In-site Sn in Al4InP3Sb2 (R3m) (1 in 4) was studied in HSE06 hybrid DFT, where its theoretical largest gap near E_F equals 0.597 eV and its theoretical HOMO-LUMO energy gap ΔE_HL equals 0.000 eV.

Within PET-MAD-S 1.6 (machine-learned potential), a neutral Ra antisite on the Cd site in CdRaSbF (P4/nmm) (32-atom cell, from the pure elements) is found to have a formation energy of 0.80 eV.

Within TASK, Sn2CuZnO6 (R3) is found to have a net spin moment of 0.10 μB per atom.

Within r2SCAN meta-GGA, the (10-10) PbZnYb surface (P63mc) (8.1 Å film) is found to have an electron work function of 4.23 eV.

A neutral O vacancy (next to 1 Ca, 1 Mn and 1 W) in Ca2MnWO6 (P21/c) (40-atom cell, from the pure elements) was studied in r²SCAN+rVV10 (remark: not the ground state; doubtful: it includes the strain energy of another functional's geometry), where its formation energy equals 6.40 eV.

Within MGGAC, Al2Pt2LaMg (P-3m1) is found to have an average DOS within approximately ±0.2 eV of the Fermi level of 0.541 states/eV per atom.

GaAlLi2Te4 (I-4) was studied in DFT (PBEsol), where its volumetric mass density equals 4.377 g/cm³, its nearest-neighbor distance averaged over all atoms equals 2.651 angstrom, its a-axis length equals 6.331 angstrom, its c-axis length equals 11.76 angstrom, its mean bond length at the Ga site for 4-fold coordination equals 2.625 angstrom and its mean bond length at the Al site for 4-fold coordination equals 2.623 angstrom.

Within HSE06 hybrid DFT, a neutral Ni vacancy in Ti3Mo2Ni (P4/mmm) (24-atom cell, from the pure elements) (remark: doubtful: it includes the strain energy of another functional's geometry) is found to have a formation energy of 2.33 eV.